Calculated properties

Q: What does harmonic transition-state theory on RPBE//rev-vdW-DF2 give for the reaction Ti(N(CH3)2)2(NH3)(Cp)* → Ti(HN(CH3)2)(N(CH3)2)(NH2)(Cp)* on N/Ti-terminated TiN(100) (remark: only an estimate, as no saddle converged; further bonds break past the saddle)?
A: The log10(kf/s⁻¹) at 200 °C is -0.7, the log10(kf/s⁻¹) at 300 °C is 1.6, the log10(kf/s⁻¹) at 400 °C is 3.2 and the log₁₀ of the backward rate constant kb (s⁻¹) at 300 °C is 0.5.

Q: What does DD-PBE0 on HSE06 geometries give for Pt on Ti's site in tetragonal SrTiO3 [I4/mcm] (charge +1, spin 1/2, about C1 symmetry, nucleus: Pt with 6 O at 1.93 to 1.99 Å, part of the defect and with the most spin) (remark: some of the distortion may be the host's own)?
A: The Voronoi spin population of the atom is 0.431 electrons.

Task: estimate the r²SCAN+rVV10 result for a single Ta adatom on Mo(110) under 1.5% of biaxial tension (remark: this method missed its lab check on metal adatoms).
Answer: adsorption energy relative to the free atom (negative = bound) -7.110 eV

Task: estimate the ωB97X-D3(BJ) result for gaseous In(CH3N(CH3)NH)Cl2.
Answer: dipole moment 3.44 D

Q: What does HSE06 on r²SCAN geometries give for a Zn atom (bonded to 4 O; 3.22 Å from the defect) at an O vacancy holding one H (charge +1; as H on metal; the missing O was bonded to 1 In and 3 Zn; nearest metals Zn at 2.0 Å, Zn at 2.2 Å, In at 2.6 Å, Zn at 2.7 Å and Zn at 3.2 Å) in amorphous In-Zn oxide (In:Zn = 1:5) (remark: such values missed their lab check; a learned potential made the glass)?
A: The ⁶⁷Zn quadrupole coupling C_Q (eQV_zz/h) is 16.9 MHz.

Q: What does HSE06 on r²SCAN geometries give for an In atom (bonded to 4 O; to 5 O without the defect; 2.40 Å from the defect) at an O vacancy holding one H (charge +1; as H on metal; the missing O was bonded to 2 In and 2 Zn; nearest metals Zn at 1.9 Å, In at 2.0 Å, Zn at 2.3 Å, In at 2.4 Å and Ga at 3.4 Å) in amorphous InGaZnO4 (cooled at 3 K/ps) (remark: such values missed their lab check, which had only other elements; a learned potential made the glass)?
A: The ¹¹⁵In C_Q is 358 MHz.

Task: estimate the r2SCAN meta-GGA result for an interstitial O atom near the interface of Al2SiO5 with GaN(0001) (0.4 Å into the amorphous Al2SiO5 from interface 2, the N face, (000-1), of GaN against Al2SiO5, bonded to 1 H + 1 N at charge 0, bonded to 2 Al at charge -2) (remark: one site in one model; includes a wider rearrangement of the stack; the defect moves or rebonds away from this site; the same calculation in HSE06 missed its lab check).
Answer: (0/-2) charge transition level above the VBM of GaN 0.03 eV

Task: estimate the PBEsol ΔSCF on r²SCAN+rVV10 geometries result for a Cl atom (in Cl3Si; bonded to Si; Cl-Si 2.03 Å; one of 2 alike) of the adsorbed product of the step Si2Cl6 → SiCl3* + SiCl3* (SiCl3 = trichlorosilyl) on bare MgO(100) (coverage 0.71 per nm²) (remark: its lab check passed, but had no case like this; the product may have lower forms).
Answer: binding energy Eb of the chlorine 2p3/2 level with respect to the vacuum level of the surface without adsorbates (calibrated to one measured line) 204.90 eV

Task: estimate the HSE06 (partly with r²SCAN force constants) + T-matrix and Boltzmann transport result for Mg on the C site (Mg_C) in 3C-CSi [No. 216] (neutral, Mg relaxed off the site, like an interstitial beside a vacancy) (remark: the same calculation in r2SCAN missed its lab check; may not be converged in the phonon mesh; from a small supercell, whose images affect the defect strongly).
Answer: kL (300 K, defect conc. 1e17 cm⁻³) 538 W/(m K), κL at 300 K with 1 × 10¹⁸ defects/cm³ 510 W/(m K), lattice thermal conductivity (LTC) with 1 × 10^19 defects/cm^3 at T = 300 K 377 W/(m K) and kph (300 K, defect conc. 1e20 cm⁻³) 185 W/(m K)

Q: What does HSE06 ΔSCF on r²SCAN+rVV10 geometries give for a surface O atom (bonded to 3 Zn, and to Zr of the adsorbate; 0.3 Å above the adsorbate-free surface's top heavy atom) beside the adsorbed product of the step Zr(NMe2)4 → Zr(NMe2)3* + NMe2* on ZnO(10-10) (wurtzite, clean surface) (coverage 0.75 per nm²) (remark: its lab check passed, but had no case like this; the product may have lower forms)?
A: The binding energy Eb of the oxygen 1s level with respect to the vacuum level of the surface without adsorbates (calibrated to one measured line) is 535.71 eV and the O 1s binding energy shift relative to the substrate peak is 0.34 eV.

Q: What does rev-vdW-DF2 on r²SCAN+rVV10 geometries give for one H2 molecule in ZnSnO3 glass (at one cell's bottleneck, centred 1.52 Å from the nearest atom of the undisturbed glass, closest contact H to O 1.85 Å) (remark: not checked against measurements; a learned potential made the glass; bonds of the glass change; for the intact gas, which may also react with the glass; one of the path's saddles is unconfirmed, so the barrier may be too low; a lower path may be missing)?
A: The activation energy of permeability (peak of the lowest-barrier path across the glass, gas-phase reference) is 1.71 eV and the bottleneck energy of the easiest diffusion path through the glass, relative to the most stable site is 1.56 eV.

Task: estimate the rev-vdW-DF2//r²SCAN+rVV10 result for the reaction Cl(g) → Cl(surface) on initially bare Si(111), with adatoms and rest atoms (2×2), after adsorbing 7.8 Cl per nm² (1.53 nm² cell) (remark: r2SCAN+rVV10 missed its lab check on metals; a rebuilt layer, which a real surface needn't reach).
Answer: mean differential reaction energy over the range from zero to this coverage -3.92 eV

Q: What does RPBE//rev-vdW-DF2 give for the conversion of adsorbed HCOOH to adsorbed HCOO plus adsorbed hydrogen on Ru(0001) covered beforehand by 2.9 TMM per nm² (1.02 nm² cell, tmm: trimethylenemethane) (remark: not checked against measurements)?
A: The reaction energy with each species adsorbed separately is -0.98 eV.

Q: What does r2SCAN meta-GGA give for the Al–Si complex (Al_Si–Si_Hf) in hafnon (HfO4Si) (in its lowest form at each charge) (remark: the pair may not be bound; not checked against measurements)?
A: The transition level ε(2-/3-) measured from the VBM is 5.24 eV, the pressure coefficient of the energy separation from the VBM up to the (-2/-3) level is 53 meV/GPa and the pressure derivative of the (-2/-3) level depth below the conduction-band minimum is -28 meV/GPa.

Q: What does r²SCAN+rVV10 give for a Pca2_1 ZrO2 (011) slab in vacuum (8 cation layers) (polar axis c, with 5 H2O taken up on each face per 38 Å² cell) (remark: this method missed its lab check; includes the effect of the field from its faces' net charge; the bare film is only metastable)?
A: The ΔE_ads per H2O vs. the bare slab (exothermic if negative) is -1.221 eV.

Task: estimate the HSE06 on r²SCAN geometries result for ZnO:Ge (P63mc, [Ge] = 1.2×10²¹ cm⁻³, 2.78% of Zn sites) (periodic array of neutral dopants, at the undoped r2SCAN lattice, site symmetry 3m, no spin-orbit coupling) (remark: not checked against measurements).
Answer: calculated bandgap of the undoped material 2.514 eV

Q: What does HSE06 hybrid DFT give for Sb on P's site in InAl3P4 [P-43m] (an ordered alloy, with the pure elements as reservoirs) (remark: not checked against measurements)?
A: The defect formation energy at mid-gap is 1.19 eV, the q minimizing the formation energy E_f(q) at EF = Eg/2 above the VBM is 0.00 e, the formation energy (charge +1, Fermi level at VBM) is 1.13 eV and the formation energy (charge 0, Fermi level at VBM) is 1.19 eV.

Q: What does r²SCAN+rVV10 on rev-vdW-DF2 geometries give for an ordered monolayer of the phosphonic acid C6H2F5O3P (R-PO(OH)2 → RPO3H* + H*, R = pentafluorophenyl, H* on a surface anion) on bare rutile SnO2(110) (remark: this kind of calculation missed its lab check; sensitive to the slab's thickness; at one density or more, protons moved, so the layer isn't quite the equation's product)?
A: The packing density with the lowest energy per molecule among 1.86, 2.33 and 3.11 is 1.86 molecules/nm².

Task: estimate the DLPNO-CCSD(T)/CBS//B3LYP-D4 plus ωB97M-V/SMD solvation result for the scission by aqueous HF2⁻ of the Zr–N bond in a ZrF3-NH2 cluster modeling the oxidized surface of zirconium nitride (3 further explicit waters, etchant at 1 mol/L, a path on which the metal first binds the new group) (remark: this method missed its lab check; includes the metal's uptake of water; the metal may hold too few waters).
Answer: ΔG of the product complex vs. separated reactants (25 °C) -216.5 kJ/mol

Task: estimate the r²SCAN with half a core hole result for an O atom (neighbours Ga at 1.88 Å (which has 4 O), Zn at 2.01 Å (4 O), Zn at 2.03 Å (4 O), Zn at 2.03 Å (4 O)) in amorphous Ga-Zn-O with Ga:Zn = 2:1 (defect-free, quenched sample 4, 1 eV broadening, energy scale calibrated to ZnO's measured peak) (remark: not checked against measurements; a learned potential made the glass).
Answer: O K-edge XANES peak height (absolute cross section, peak 1 of 3) 1.59 Mb, O K-edge absorption cross section at the 2nd of 3 peaks 0.98 Mb and absolute height of the 3rd of 3 oxygen K-edge absorption peaks 0.43 Mb

Q: What does r²SCAN+rVV10 give for the reaction Sn(NMe2)4 → Sn(NMe2)3* + NMe2* (dissociative adsorption) on bare α-quartz SiO2(0001), closed by siloxane bridges (1.44 nm² cell) (remark: this method missed its lab check on barriers; may be largely strain)?
A: The barrier height referenced to the adsorbed state is 3.42 eV, the ETS relative to separated reactants is 2.76 eV and the Ea,overall (largest energy increase from any state to a later one) is 3.42 eV.

Task: estimate the r2SCAN meta-GGA result for an O atom (bonded to 4 In; 3.93 Å from the defect) at interstitial H (charge +1; as a hydroxyl; nearest metals Zn at 2.3 Å, Zn at 2.4 Å, In at 2.7 Å, Zn at 2.9 Å and In at 2.9 Å) in amorphous In-Zn-O with In:Zn = 2:1 (remark: such values missed their lab check; a learned potential made the glass).
Answer: ¹⁷O quadrupolar coupling constant C_Q -2.47 MHz and asymmetry ηQ of the quadrupole coupling tensor 0.74

Task: estimate the HSE06 on r²SCAN geometries result for a Ga atom (neighbours O at 1.84, 1.89, 1.94, 2.04 and 2.04 Å; nearest metal Zn at 2.83 Å; 4.02 Å from the defect) at an O vacancy with one H 2.0 Å away (charge 0; as H on metal; the missing O was bonded to 2 Ga and 1 Zn; the metals nearest to the vacant site are Ga at 1.6 Å, Zn at 2.1 Å, Ga at 2.3 Å, Ga at 3.1 Å and Zn at 3.1 Å) in amorphous In-Ga-Zn oxide (In:Ga:Zn = 1:2:1) (remark: a learned potential made the glass; this form is never the stable one in HSE06).
Answer: integrated s spin density within the atom's PAW sphere 0.001 electrons, p component of the local spin magnetization in the PAW sphere 0.002 electrons and d-orbital spin population in the atom's PAW sphere 0.001 electrons

Task: estimate the HSE06 hybrid DFT result for a Si vacancy with 2 N in place of 2 C beside it near the interface of SiO2 on the polar faces of 4H-SiC (3.2 Å into the 4H-SiC from interface 1, the Si face, (0001), of 4H-SiC against SiO2) (remark: one site in one model; this method missed its lab check).
Answer: isotropic C-13 HFC of the atom with the most spin, q = -1 107.1 MHz

Task: estimate the HSE06 hybrid DFT result for Ir on the In site (Ir_In) in bixbyite In2O3 [No. 206] (charge +2, spin 1, on the In site with 6 O at a mean 2.18 Å, about Ci symmetry, nucleus: Ir with 6 O at 1.90 to 2.02 Å, part of the defect and with the most spin) (remark: transition-metal guests' couplings missed their lab check; the orbital term is left out, and may be large; the isotropic part lacks core polarization; in a test radical the isotropic part was over 25% off the all-electron value).
Answer: anisotropic ¹⁹³Ir hyperfine constant b (A∥ = a + 2b) 10.5 MHz

Task: estimate the optB88-vdW//rev-vdW-DF2 result for AlH3(N(CH3)3) adsorbed on Al/Co-terminated CoAl(110) precovered with 14.3 Al per nm² (0.91 nm² cell) (remark: the same calculation in rev-vdW-DF2 missed its lab check on clean surfaces).
Answer: ΔE_ads (negative for stable adsorption) -1.74 eV

Q: What does HISS give for O interstitial in an amorphous In-Zn mixed oxide (In:Zn = 5:1 by moles of metal) (at a site where it rests at charge 0 as a peroxide ion, with O bonded to In at 2.31 Å, In at 2.36 Å, In at 2.42 Å, and O bonded to Zn at 2.06 Å, In at 2.20 Å, In at 2.39 Å) (remark: a learned potential made the glass; not checked against measurements, and a related check on crystals missed; a single hole may be bound too weakly; one site in one model; a lower form of another sort isn't counted)?
A: The effective correlation energy U_eff is -1.51 eV.

Q: What does r²SCAN+rVV10 give for the restructured bare (0001) surface of β-Si3N4 following adsorption of 0.7 molecules of HF per square nanometer (1.50 nm² cell)?
A: The Q_Bader (mean, before modification) of surface Si that ends up bonded to 1 added F is 3.05 e, the mean Bader charge of surface Si bonded to 1 added F, after modification is 3.24 e, the initial mean bond distance to back-bonded N neighbours, intact bonds, for surface Si that takes up 1 added F is 1.696 Å and the mean d(Si–N) of intact back bonds, post-modification, surface Si with 1 added F is 1.759 Å.

Q: What does r²SCAN+rVV10 give for HfN (100) surface, bare before adsorption, with 1.2 × 10¹⁴ F atoms/cm² adsorbed (0.81 nm² cell)?
A: The Q_Bader (mean, before modification) of surface Hf that ends up bonded to 1 added F is 2.04 e, the mean Bader charge of surface Hf bonded to 1 added F, after modification is 2.40 e, the initial mean bond distance to back-bonded N neighbours, intact bonds, for surface Hf that takes up 1 added F is 2.238 Å and the mean d(Hf–N) of intact back bonds, post-modification, surface Hf with 1 added F is 2.288 Å.

Q: What does ωB97M-V/SMD//B3LYP-D4 give for aqueous HF-assisted peracetic acid oxidation of the Si-Si bond of SiH2F-SiH3, a cluster model for silicon (3 further explicit waters, etchant at 1 mol/L, its parts already together, multistep oxidation) (remark: this method missed its lab check)?
A: The electronic energy ΔE of the prereaction complex referenced to the free reactants is -28.5 kJ/mol, the Eel(TS1) − Eel(separated reactants) for Si–O bond formation with H transfer is -14.3 kJ/mol, the ΔEel(separated reactants → intermediate adduct) is -16.3 kJ/mol, the electronic energy of the second transition state relative to the separated reactants (Si-O forms, Si-Si breaks, O-O breaks and 3 H transfers) is 29.3 kJ/mol and the relative electronic energy of the product complex (separated reactants set to zero) is -592.0 kJ/mol.

Q: What does ωB97M-V//ωB97X-D3(BJ) give for the gas-phase dissociation NbF4(OiPr)⁺ → NbF3(OiPr) + F⁺ (remark: not checked against measurements; the ion is at best metastable)?
A: The ΔE of dissociation at 0 K is 12.63 eV.

Task: estimate the r²SCAN+rVV10 result for the reaction Si-N + H2S → Si-SH + H-N of one molecule with one Si-N bond in a-SiOCN containing 11 at.% H (Si40O40N18C10H14 cell) (at one 1.75 Å bond picked for a low product, with the attacked Si bonded to 2 O and 2 N, and the leaving N to 3 Si at angles of 125° and 126° to the bond, at the transition state) (remark: the glass is a bond-switching model).
Answer: magnitude of the imaginary frequency with all other glass atoms fixed 55 1/cm, Si···N separation of the attacked centre and the leaving atom 1.93 Å, Si(attacked)–S(molecule) distance 2.70 Å, distance between the S of the molecule and the transferred H 2.07 Å and internuclear distance r from the migrating H to the leaving-group N 1.09 Å